We ran PET-OMAD-S (machine-learned potential) on the neutral Al self-interstitial (Alᵢ) in AlGa₇N₆P₂ in P3m1, no. 156 (48-atom cell, from the pure elements) and found that its formation energy E_f is 1.0 eV.